DFT results

An O atom (bonded to 2 In and 1 Ga; 3.13 Å from the defect) at an O vacancy holding one H (charge -1; as H on metal; the missing O was bonded to 2 In and 1 Zn; nearest metals In at 1.9 Å, Zn at 2.2 Å, In at 2.2 Å, Ga at 3.3 Å and Ga at 3.6 Å) in amorphous InGaZnO4 was studied in HSE06 on r²SCAN geometries (remark: such values missed their lab check; a learned potential made the glass; it may ionize in a larger cell; metals trap two of the electrons, and in HSE06 such forms are almost never as stable as charge +1; includes a lasting rearrangement of the glass), where its quadrupole coupling C_Q of ¹⁷O equals 4.35 MHz.